DFT results

When the reaction [I]* + Ru(EtCp)2 → EtCp* + [I]Ru(EtCp)* (Ru(EtCp)2 = bis(ethylcyclopentadienyl)ruthenium) at a full inhibitor layer of iodoethane (bound by EtI → C2H5* + I*; 1.7 per nm²), less one molecule per cell, on clean TiN (100) facet (1.78 nm² cell, gas at 10 Pa) is calculated with transition-state theory on r2SCAN+rVV10 (remark: not checked against measurements; with estimated vibrations), the Arrhenius activation energy of the surface reaction starting from the adsorbed state at 250 °C is 1.89 eV, the log10 of the prefactor of the reaction from the adsorbed state in s⁻¹ at 250 °C is 13.5, the log10 of the rate constant from the adsorbed state in s⁻¹ at 250 °C is -4.7, the log10(k<sub>rev</sub>/s⁻¹) at 250 °C is 5.7 and the log10 of the site-normalized forward reaction rate in s⁻¹ at 250 °C, treating the reaction as irreversible is -5.2.

When the reaction O-H* + GeCl4 → O-GeCl3* + HCl on a-HfO<sub>2</sub> with a surface OH coverage of 6.7 per nm² (1.19 nm² cell) is calculated with optB88-vdW//r2SCAN+rVV10 (remark: r2SCAN+rVV10 missed its lab check on barriers; a higher saddle may lie on the way; one patch of a glass that a learned potential made; the saddle may be that of another motion), the activation barrier from the adsorbed state is 0.53 eV and the transition-state level, with the zero of energy at the separated reactants is -0.66 eV.

When the reaction Hf(MeCp)2Me2 → C14H19Hf* + H* (by C-H scission; Hf(MeCp)2Me2 = dimethylbis(methylcyclopentadienyl)hafnium) at a full inhibitor layer of butanethiol (bound by BuSH → C4H9S* + ½ H2; 6.1 per nm²) on clean Cu(111) (1.48 nm² cell) is calculated with rev-vdW-DF2//r2SCAN+rVV10 (remark: not checked against measurements; a surface atom is drawn up, over an unknown barrier; from a constrained structure, not a true saddle), the transition-state level, with the zero of energy at the separated reactants is 3.64 eV, the activation barrier from the adsorbed state is 4.08 eV and the shift of the transition-state energy by the inhibitor, inhibited less uninhibited surface, each at its best site is 3.10 eV.

We ran ωB97M-V//r2SCAN+rVV10 on the reaction [C8H17O3P]H* + HfCp(NMe2)3 → [C8H17O3P]Hf(C5H5)(NMe2)2* + HNMe2 (HfCp(NMe2)3 = (cyclopentadienyl)tris(dimethylamido)hafnium) at a full inhibitor layer of octylphosphonic acid (bound by OctPO3H2 + OH* → PC8H18O3* + H2O; 4.1 per nm²) on a-SiO<sub>2</sub> with a surface OH coverage of 4.1 per nm² (1.45 nm² cell) (remark: not checked against measurements; from a constrained structure, not a true saddle; one patch of a glass that a learned potential made; the slab has a lower form) and found that its transition-state level, with the zero of energy at the separated reactants is 3.09 eV and its activation barrier from the adsorbed state is 3.88 eV.

When the reaction MoO2Cl2 → MoO2Cl* + Cl* on W(110)-(2×1)-O (0.5 ML, threefold hollow sites) (1.13 nm² cell) is calculated with RPBE//r2SCAN+rVV10 (remark: r2SCAN+rVV10 missed its lab check on barriers; a bond of the adsorbed molecule is much longer than in the gas; a lower path may exist; a structure isn't fully relaxed; other bonds change too), the activation barrier from the adsorbed state is -0.01 eV.

When the reaction [C7H5O2]* + MoO2Cl2 → Cl* + [C7H5O2]MoO2Cl* at a full inhibitor layer of benzoic acid (bound by PhCOOH → C7H5O2* + ½ H2; 2.0 per nm²) on bare Mo(110) (1.54 nm² cell) is calculated with optB88-vdW//r2SCAN+rVV10 (remark: not checked against measurements; a lower path may exist; from a constrained structure, not a true saddle; the top may be a constrained point on the way into the layer), the transition-state level, with the zero of energy at the separated reactants is -0.64 eV.

When the reaction RuO4 → RuO3* + O* at a full inhibitor layer of benzenethiol (bound by PhSH → C6H5S* + ½ H2; 1.9 per nm²) on bare Ru(0001) (1.57 nm² cell) is calculated with r2SCAN+rVV10 (remark: an unconfirmed saddle; the inhibitors move aside, over an unknown barrier), the q<sub>B</sub>(reacting O, TS) from Bader charge analysis is -0.95 e.